interstitial oxygen near the interface between amorphous Al2O3 and the underlying amorphous In3GaZn2O8 (7.3 Å into amorphous In3GaZn2O8 from interface 2, bonded to 1 In + 1 O + 1 Zn at charge +2 and to 2 In + 2 Zn at charge -2) was studied in HSE06 (remark: one site in one model; a metastable level; this method missed its lab check; includes rebonding), where its vertical transition level relative to the a-In3GaZn2O8 valence band maximum, q = +1 → 0 equals 2.47 eV, its Franck-Condon relaxation energy in charge state 0 after the vertical transition from +1 equals 1.42 eV, its vertical transition level relative to the a-In3GaZn2O8 valence band maximum, q = 0 → +1 equals -0.10 eV, its Franck-Condon relaxation energy in charge state +1 after the vertical transition from 0 equals 1.15 eV and its ΔQ = (Σ m_i ΔR_i²)^½ between charge states +1 and 0 equals 7.8 amu^½ Å.